r²SCAN on HSE06 geometries run on zinc-blende GaAs in F-43m, interstitial Ta, charge +1, spin 1, about C3v symmetry, nucleus: As with 4 Ga at 2.47 to 2.55 Å and 1 Ta at 2.83 Å, 2.83 Å from the atom with the most spin, mean of 3 alike finished: CQ(⁷⁵As) = 17.2 MHz, site spin magnetisation (Voronoi-cell integration) = 0.097 electrons